Within GFN1-xTB (tight binding), zinc-blende SiGe in F-43m is found to have a mixing enthalpy (reference states: Ge and Si, both in space group Fd-3m) of -50.89 meV/atom.